{"compound": "MoRh5Pt6", "space_group": "Immm", "method": "DFT (r2SCAN)", "average interband dielectric loss factor ε″ over the 800–2500 nm band": 101}
{"compound": "tetragonal AlRu2Ge", "space_group": "P4/mmm, #123", "method": "DFT (r2SCAN)", "average interband dielectric loss factor ε″ over the 800–2500 nm band": 5.1}
{"compound": "Sr2PtGe3", "space_group": "Pmm2", "method": "DFT (r2SCAN)", "average interband dielectric loss factor ε″ over the 800–2500 nm band": 18}
{"compound": "tetragonal AuRu2Nb", "space_group": "P4/mmm, #123", "method": "DFT (r2SCAN)", "average interband dielectric loss factor ε″ over the 800–2500 nm band": 36}
{"compound": "orthorhombic PtRhY", "space_group": "Imma, #74", "method": "DFT (r2SCAN)", "average interband dielectric loss factor ε″ over the 800–2500 nm band": 41}
{"compound": "monoclinic Zn2Au4Pd3", "space_group": "C2/m, #12", "method": "DFT (r2SCAN)", "average interband dielectric loss factor ε″ over the 800–2500 nm band": 34}
{"compound": "orthorhombic SnZrHf2N", "space_group": "Cmcm, #63", "method": "DFT (r2SCAN)", "average interband dielectric loss factor ε″ over the 800–2500 nm band": 31}
{"compound": "hexagonal GaMnV", "space_group": "P63/mmc, #194", "method": "DFT (r2SCAN)", "average interband dielectric loss factor ε″ over the 800–2500 nm band": 19}
{"compound": "Ta5Tc4Os", "space_group": "P4/mmm", "method": "DFT (r2SCAN)", "average interband dielectric loss factor ε″ over the 800–2500 nm band": 18}
{"compound": "orthorhombic Nb3Sc2Si3", "space_group": "Amm2, #38", "method": "DFT (r2SCAN)", "average interband dielectric loss factor ε″ over the 800–2500 nm band": 35}
{"compound": "monoclinic Pt6B", "space_group": "C2/c, #15", "method": "DFT (r2SCAN)", "average interband dielectric loss factor ε″ over the 800–2500 nm band": 47}
{"compound": "Y2Ru2Si2C", "space_group": "C2/m", "method": "DFT (r2SCAN)", "average interband dielectric loss factor ε″ over the 800–2500 nm band": 27}